First-principles data

When the reaction C6H6* → cyclo[CCHCHCHCHCH]* + H* on Si-terminated TiSi(210) (axes b < c < a) is calculated with optB88-vdW//rev-vdW-DF2 (remark: the same calculation in rev-vdW-DF2 missed its lab check), the barrier height from the adsorbed reactant to the transition state is 1.24 eV and the transition-state energy referenced to the vapor-phase reactant is 0.51 eV.